First-principles data

With r2SCAN meta-GGA, we obtain for orthorhombic BeSiN2 (Pna21) a density of 3.24 g/cm³, an energy above competing phases of -143 meV/atom and a cohesive energy of 5.91 eV/atom. Experimentally, it has a density of 3.24 g/cm³ (298 K, X-ray).
Calculations on LiNbCl6 (R3) with r2SCAN+rVV10 yield a density of 2.73 g/cm³, an energy above competing phases of 2 meV/atom and a cohesive energy of 3.75 eV/atom.
With DFT (PBE), we obtain for KCu2VS4 (Ama2) a density of 3.11 g/cm³, an energy above competing phases of -8 meV/atom and a cohesive energy of 4.03 eV/atom.
Calculations on Li11Co6O18 (Fdd2) with r2SCAN+U yield a density of 4.18 g/cm³, an energy above competing phases of 44 meV/atom and a states at Fermi level of 0.16 per eV per atom.
With r2SCAN+D3, we obtain for I (I4/mmm) a density of 4.47 g/cm³, an energy above competing phases of 189 meV/atom and a states at Fermi level of 1.53 per eV per atom. When I (orthorhombic, Cmce) is measured, the density is 4.94 g/cm³ (293 K).
With r2SCAN+rVV10, we obtain for GeNBr (P21) a density of 4.07 g/cm³ and a cohesive energy of 3.82 eV/atom.
With r2SCAN meta-GGA, we obtain for KMgAl2P3 (Ama2) a density of 2.13 g/cm³ and a cohesive energy of 3.54 eV/atom.
Calculations on CsLiCl2 (P-4m2) with r2SCAN+rVV10 yield a density of 3.24 g/cm³, an energy above competing phases of 21 meV/atom and a cohesive energy of 3.47 eV/atom.
With DFT (PBE), we obtain for Nb3B3C (Cmcm) a density of 7.28 g/cm³, an energy above competing phases of 0 meV/atom, a cohesive energy of 7.53 eV/atom and a states at Fermi level of 0.23 per eV per atom.
With r2SCAN+U, we obtain for LuCrF5 (P4/mmm) a density of 3.80 g/cm³ and an energy above competing phases of 102 meV/atom.
Calculations on RbMn2AsPo (Cmcm) with r2SCAN meta-GGA yield a density of 5.43 g/cm³, an energy above competing phases of 9 meV/atom and a cohesive energy of 3.11 eV/atom.
With r2SCAN+rVV10, we obtain for TlCuHfTe3 (P2_1/m) a density of 7.94 g/cm³, an energy above competing phases of -2 meV/atom and a cohesive energy of 4.07 eV/atom.
With r2SCAN+rVV10, we obtain for NaLi2AlF6 (R3) a density of 3.01 g/cm³, an energy above competing phases of 30 meV/atom and a cohesive energy of 4.80 eV/atom.
Calculations on BaNb2O6 (Amm2) with r2SCAN meta-GGA yield a density of 5.38 g/cm³, an energy above competing phases of 63 meV/atom and a cohesive energy of 6.59 eV/atom. Experiment gives BaNb2O6 (orthorhombic) a density of 5.44 g/cm³ (298 K).
With r2SCAN meta-GGA, we obtain for MnCoP (Pnma) a density of 7.10 g/cm³, a cohesive energy of 4.42 eV/atom and a states at Fermi level of 0.29 per eV per atom.
With r2SCAN meta-GGA, we obtain for Ba2SrUO6 (R-3) a density of 6.63 g/cm³, an energy above competing phases of 7 meV/atom and a cohesive energy of 6.18 eV/atom.
With r2SCAN+rVV10, we obtain for U2TeSe2 (Pnma) a density of 9.19 g/cm³, an energy above competing phases of 1 meV/atom, a cohesive energy of 5.45 eV/atom and a states at Fermi level of 0.32 per eV per atom.
With r2SCAN+rVV10, we obtain for CaIBr (I4/m) a density of 3.40 g/cm³, an energy above competing phases of 20 meV/atom and a cohesive energy of 3.77 eV/atom.
Calculations on K3AgTe2 (R-3c) with r2SCAN meta-GGA yield a density of 3.15 g/cm³, an energy above competing phases of 25 meV/atom and a cohesive energy of 2.63 eV/atom.
Calculations on MnPt (I4_1/amd) with r2SCAN meta-GGA yield a density of 14.01 g/cm³, an energy above competing phases of 107 meV/atom, a cohesive energy of 5.11 eV/atom and a states at Fermi level of 0.28 per eV per atom.
With DFT (PBE), we obtain for Na3Ca2Ir3O12 (P-62m) a density of 6.01 g/cm³, a cohesive energy of 4.76 eV/atom and a states at Fermi level of 0.39 per eV per atom.
With DFT (PBE), we obtain for KVS2 (I-42d) a density of 2.38 g/cm³, an energy above competing phases of 124 meV/atom, a cohesive energy of 4.09 eV/atom and a states at Fermi level of 0.40 per eV per atom.
With r2SCAN+rVV10, we obtain for Tl2PdTe2 (Pbam) a density of 8.77 g/cm³, a cohesive energy of 3.19 eV/atom and a states at Fermi level of 0.139 per eV per atom.
With r2SCAN meta-GGA, we obtain for CaNiAs (P-6m2) a density of 4.98 g/cm³, an energy above competing phases of -18 meV/atom, a cohesive energy of 4.11 eV/atom and a states at Fermi level of 0.56 per eV per atom.